| compound | system | theory | remark | result |
|---|---|---|---|---|
| bare Ru(10$\bar{1}$0) slab | reaction Ru(EtCp)2 → C14H17Ru* + H* (by C-H scission; Ru(EtCp)2 = bis(ethylcyclopentadienyl)ruthenium) at a full inhibitor layer of (dimethylamino)trimethylsilane (bound by SiMe3(NMe2) → SiC5H14N* + ½ H2; 2.2 per nm²), less one molecule per cell,, 0.92 nm² periodic slab, gas held at 10 Pa | transition-state theory on r2SCAN+rVV10 | not checked against measurements; crowded by its periodic images; its electronic state is in doubt; r2SCAN+rVV10's magnetism here may be an artefact; with estimated vibrations | Arrhenius activation energy of the reaction from the adsorbed state at 250 °C 0.44 eV; log10(A / s⁻¹) for the reaction from the adsorbed state at 250 °C 13.6; log10 k$_{fwd}$ (k$_{fwd}$ in s⁻¹, adsorbed reactant) at 250 °C 9.3 |
| amorphous TiO2 with 4.1 OH per nm², carrying the product of Mo(C6H6)2 → Mo(C6H6)* + C6H6 | H2 adsorbed, 1.46 nm² cell | optB88-vdW//r2SCAN+rVV10 | not checked against measurements; one patch of a glass that a learned potential made; the precursor's own reaction is doubtful | adsorption energy for molecular (undissociated) adsorption, negative if favourable -0.55 eV |
| amorphous SiO2 with 4.1 OH per nm² | reaction O-H* + Ru(EtCp)2 → O-Ru(EtCp)* + EtCpH (Ru(EtCp)2 = bis(ethylcyclopentadienyl)ruthenium) at a full inhibitor layer of (3-aminopropyl)triethoxysilane (bound by APTES + H* → SiC7H18NO2* + C2H6O; 1.4 per nm²), less one molecule per cell,, 1.45 nm² cell, gas at 10 Pa | transition-state theory on HSE06-D3(BJ)//r2SCAN+rVV10 | not checked against measurements; one patch of a glass that a learned potential made; the slab has a lower form; with estimated vibrations | log10 of the net rate per site in s⁻¹ at 150 °C, for this reaction in the absence of competing ones -20.3; log10 of the net rate per site in s⁻¹ at 250 °C, for this reaction in the absence of competing ones -17.0 |
| hexagonal La$_{2}$O$_{3}$(0001) surface with a hydroxyl density of 10.0 OH/nm² | reaction [C6H6N]* + HfCl4 → Cl* + [C6H6N]HfCl3 at a full inhibitor layer of aniline (bound by aniline + OH* → C6H6N* + H2O; 3.3 per nm²), less one molecule per cell,, 1.20 nm² periodic slab, gas held at 10 Pa | transition-state theory on ωB97M-V//r2SCAN+rVV10 | not checked against measurements; from a constrained structure, not a true saddle; the constraint may raise the top; the products lie above the transition state; the slab has a lower form; the surface has many forms, and lower ones may exist; with estimated vibrations | log10 k$_{fwd}$ (k$_{fwd}$ in s⁻¹, adsorbed reactant) at 250 °C 8.0 |
| bare Co(0001) | H2O adsorbed on a full inhibitor layer of 3-hexyne (bound by hexyne → C6H9* + ½ H2; 3.4 per nm²), 1.47 nm² cell, gas at 10 Pa | transition-state theory on optB88-vdW//r2SCAN+rVV10 | r2SCAN+rVV10 missed its lab check on layers' densities and losses | lg θ$_{eq}$ for molecular adsorption at 250 °C, with no reactions considered -7.5 |
| hydroxylated (0001) face of hexagonal wurtzite ZnO with OH in bridging positions at 5.6 groups per nm² | reaction O-[C3H9Si]* + HfCl4 → O-HfCl3* + [C3H9Si]Cl at a full inhibitor layer of (dimethylamino)trimethylsilane (bound by SiMe3(NMe2) + H* → SiC3H9* + C2H7N; 2.8 per nm²), 1.44 nm² periodic slab, gas held at 10 Pa | transition-state theory on ωB97M-V//r2SCAN+rVV10 | not checked against measurements; from a constrained structure, not a true saddle; the polar slab has an unscreened field; the top may be a constrained point on the way into the layer; with estimated vibrations | Arrhenius activation energy of the reaction from the adsorbed state at 250 °C 0.49 eV; log10 k$_{fwd}$ (k$_{fwd}$ in s⁻¹, adsorbed reactant) at 250 °C 7.4; base-10 logarithm of the reactive sticking coefficient, 250 °C -6.6 |
| bare Rh(111) slab | reaction MoCl5 → MoCl4* + Cl* at a full inhibitor layer of butanethiol (bound by BuSH → C4H9S* + ½ H2; 7.0 per nm²), in-plane cell area 0.99 nm² | rev-vdW-DF2//r2SCAN+rVV10 | not checked against measurements; a structure isn't fully relaxed; a surface atom is drawn up, over an unknown barrier; from a constrained structure, not a true saddle; its electronic state is in doubt; r2SCAN+rVV10's magnetism here may be an artefact | transition-state energy relative to the separated reactants 4.01 eV; inhibitor-induced shift in transition-state energy (inhibited minus uninhibited surface, each at its best site) 8.18 eV |
| bare W(110) slab | reaction HfCp2Me2 → Hf(C5H5)2Me* + Me* (HfCp2Me2 = bis(cyclopentadienyl)dimethylhafnium) at a full inhibitor layer of aniline (bound by aniline → C6H6N* + ½ H2; 2.7 per nm²), less one molecule per cell,, in-plane cell area 1.48 nm² | rev-vdW-DF2//r2SCAN+rVV10 | not checked against measurements; a lower path may exist | transition-state energy relative to the separated reactants 0.08 eV; activation barrier relative to the adsorbed state 1.01 eV |